Within PET-OMat-S+D3(BJ) (machine-learned potential), trigonal TiZrHfS6 in P3m1 is found to have a mean atomic volume of 21 Å³ per atom.
ScAgCr$_{2}$O$_{8}$ in I-4m2 (at 7.5 GPa) was studied in PET-OMat-S (machine-learned potential), where its mean atomic volume equals 12 Å³ per atom.
Rh2Cu3 in I4/mmm (at 4 GPa) was studied in optB88-vdW, where its density of states within about 0.2 eV of the Fermi energy equals 1.298 states/eV per atom, its spin polarization near the Fermi level equals -11.30 % and its highest spin moment of any atom equals 0.267 Bohr magnetons.
Within r2SCAN+D3(BJ), HfZrTiN$_{3}$ in P-3m1 is found to have an enthalpy of formation of -2.0 eV per atom.
Within HSEsol+SOC, TaSi in Pnma is found to have a calculated bandgap of 0.0 eV.
Ta$_{2}$NbSi$_{2}$C$_{5}$ in P3m1 was studied in PET-MAD-S 1.6 (machine-learned potential), where its elastic stiffness constant C$_{44}$ equals 83.65 GPa, its Poisson's ratio (Hill) equals 0.283, its longitudinal wave velocity of the polycrystalline aggregate equals 6.833 km/s, its polycrystalline shear wave velocity equals 3.759 km/s and its Debye temperature Θ$_{D}$ from the average sound velocity equals 536.0 K.
tungsten tetrachloride oxide (WOCl$_{4}$) in I4 (+0.5% biaxial strain in the (001) plane) was studied in r2SCAN+rVV10, where its lattice parameter a equals 8.471 Å, its c equals 3.897 Å, its crystallographic density D$_{x}$ equals 4.058 g/cm^3, its average nearest-neighbor distance equals 2.106 Å, its d$_{min}$(Cl–first shell) equals 2.293 Å and its distance from Cl to its farthest first-shell neighbor equals 2.293 Å. In experiments on unstrained WOCl4 (tetragonal, I4), a = 8.463, c = 3.989 Å (X-ray powder diffraction) and the density is 3.95 g/cm³.
GaAlP$_{2}$ in R3m (+0.75% biaxial strain in the (0001) plane) was studied in r²SCAN, where its lattice parameter a equals 3.891 Å, its c equals 18.85 Å, its crystallographic density D$_{x}$ equals 3.197 g/cm^3, its average nearest-neighbor distance equals 2.368 Å, its d$_{min}$(Ga–first shell) equals 2.368 Å and its distance from Ga to its farthest first-shell neighbor equals 2.379 Å.
α-Bi$_{2}$SeO$_{5}$ (-0.8% biaxial strain in the (100) plane) was studied in PET-OMat-S+D3(BJ) (machine-learned potential) (remark: without LO-TO splitting), where its ω$_{max}$(Γ) equals 779 cm⁻¹.
Sn$_{3}$Se$_{2}$ in I4/mmm was studied in BEEF-vdW, where its enthalpy of formation equals -0.2 eV per atom.
CsCl-type rhodium aluminide (-1% biaxial strain in the (111) plane) was studied in GGA-PBEsol, where its mean atomic volume equals 13 Å³ per atom.
Within GGA-PBEsol, LiZrSe$_{2}$ in P-3m1 (+1.5% uniaxial strain along [0001], other dimensions held) is found to have a lowest ω$_{opt}$(Γ) (< 0 if imaginary) of 142.8 cm⁻¹.
Within GFN1-xTB (tight binding), CGe$_{4}$Si in P3m1 is found to have a B$_{0}$ of 90 GPa.
Within GGA-PBEsol, Ta$_{8}$Al$_{2}$SiGe in P422 is found to have a mean atomic volume of 16 Å³ per atom.
KNa2Au3SbAs in R3m was studied in SG4, where its enthalpy of formation equals -0.3 eV per atom.
Within PBEsol+SOC, C15 LaCo$_{2}$ is found to have a net magnetic moment μ of 0.4 μ_B/atom.